First-principles data

PET-OMAD-S (machine-learned potential) gives the (110) surface of Heusler Ru2TiSn in Fm-3m (8.8 Å film) a γ_surf of 2.17 J m⁻². PET-OMAD-S (machine-learned potential) predicts that the (100) surface of Rb5Sr2Bi3 in I4/mmm (8.8 Å film) has a γ_surf of 0.28 J m⁻².